DFT results

crystal & symmetry & system & functional & remark & d_NN(Ge), bulk, q = +1 [Å] & Löwdin charge of Ge in the bulk, charge state +1 [e] \\
\hline
cubic AsGa & F4̄3m & substitutional Ge on the Ga site at the As core of the Lomer edge dislocation, Burgers vector 1/2⟨110⟩, line along ⟨110⟩, glide plane (001), core structure: 5/7 ring, one defect per 16.0 Å of line & r2SCAN & the crystal between the cell's cores is strongly sheared & 2.46 & 0.25 \\